We ran r2SCAN+rVV10 on hexagonal BN (boron nitride) in P6₃/mmc, #194 (layered hexagonal structure, uniaxial tension along [0001], other stresses relaxed) and found that its gap between the layers (at 12.5% tensile strain) is 3.671 Å, its gap between the layers (at 15% tensile strain) is 3.752 Å, its gap between the layers (at 17.5% tensile strain) is 3.834 Å and its gap between the layers (at 20% tensile strain) is 3.916 Å.